With PET-OMat-S (machine-learned potential), we obtain for Ni_Ag in PtAg3 (Pm-3m, #221) (1 out of 24) a substitutional energy of 0.62 eV.
Calculations on S substituting for Br (3-fold site) in Cs3Li2Br5 (Cm) (1 in 15) with r2SCAN yield a substitutional energy of 2.74 eV.
Calculations on Al_Zn in Sc4AgZn (P4/mmm, #123) (1 out of 4) with r2SCAN yield a substitutional energy of -0.18 eV.
With MS-PBEl, we obtain for Pb_Mg in magnesium dicarbide (P42/mnm, #136) (1 out of 16) a substitutional energy of 4.02 eV.
With PBEsol, we obtain for Ta_Ga (2-fold site) in iron trigallide (P42/mnm, #136) (1 out of 24) a substitutional energy of 1.54 eV.
Calculations on Al substituting for Zn in B2 YbZn (Pm-3m) (1 in 16) with OFR2 (remark: doubtful: it includes the strain energy of another functional's geometry) yield a substitutional energy of 0.27 eV.
Calculations on Sc_Mn in MnGaGe (P4/nmm, #129) (1 out of 8) with PET-OMat-S (machine-learned potential) yield a substitutional energy of -0.17 eV.
Calculations on Bi substituting for As in Cu3AsS4 (Pmn21) (1 in 4) with PBEsol yield a substitutional energy of 0.36 eV.